intermetallic Ba2MgAgAl4 (space group C2/m, #12) by r²SCAN+SOC (remark: doubtful: it includes the strain energy of another functional's geometry) → enthalpy of mixing ΔH_mix from the R-3m end members BaAgAl2 and BaMgAl2 1.458 meV/atom